crystal, symmetry, case, method, remark, result
orthorhombic IrFeCaGe2, F222, I-4m2 site ordering, DFT-HSE06, -, theoretical band-gap energy 0.0 eV
MnPt3Ni12, P4/mmm, -, PET-OMat-S (machine-learned potential), -, B_0 194 GPa
ScTi3Si2, Fmm2, -, DFT-PBEsol, -, cell volume per atom 16 A^3/atom
tetragonal In4AsSb3, I-42m, -, DFT-r2SCAN, -, mass per unit volume 5.578 g/cm3; average nearest-neighbor distance 2.733 angstrom; unit-cell parameter a 6.448 angstrom; cell parameter along the c axis 12.88 angstrom; average of the 4 shortest interatomic distances from the In site 2.793 angstrom
tetragonal LiAgBa2Te2F2, P-4m2, -, DFT-PBEsol, -, cell volume per atom 24 A^3/atom
trigonal Ga8TeSe4S3, P3m1, -, HSE06+D3, -, theoretical band-gap energy 1.1 eV
trigonal Mo3TiS2Se4Te2, P3m1, -, r2SCAN+D3(BJ), -, unit-cell parameter a 3.310 angstrom; cell parameter along the c axis 26.61 angstrom; mass per unit volume 6.387 g/cm3; average nearest-neighbor distance 2.566 angstrom
trigonal Cu4Ag5Ge2Sb, P3m1, -, DFT-r2SCAN, doubtful: it includes the strain energy of another functional's geometry, formation energy 0.2 eV atom⁻¹
rhombohedral TaLu6O12, R-3, -2% isotropic strain within the (0001) plane, DFT-r2SCAN, -, DOS near E_F (about ±0.4 eV) 0.433 states/eV per atom; E_strained − E_unstrained 12.46 meV atom⁻¹; average in-plane stress (tensile positive) -7.593 GPa
Mg2V2O7, P-1, -, r2SCAN+D3(BJ), doubtful, harmonic average of the effective mass of holes over crystal directions 3.054 m₀
CdAl2O4, Imma, +1.5% biaxial strain in the (001) plane, DSH, -, theoretical E_g (direct) 5.200 eV
rhombohedral MgGe2, R-3m, -, DFT (LDA), -, formation energy -0.1 eV atom⁻¹